Within PBEsol ΔSCF on r2SCAN+rVV10 geometries, a surface Ru atom (bonded to 2 H and 9 Ru, and to O of the adsorbate; level with the adsorbate-free surface's top heavy atom; one of 3 alike) beside reacted RuO4 (turned into HO4Ru (with H from the slab, on Ru)) on Ru(0001), with a full layer of H in fcc hollows (coverage 0.99 per nm²) (remark: its lab check passed, but had no case like this; other products may be lower) is found to have a Ru 3d5/2 core-electron binding energy (CEBE) from E_F on a scale anchored to one measured line of 279.92 eV and a Ru 3d5/2 BE shift from the substrate signal of -0.07 eV.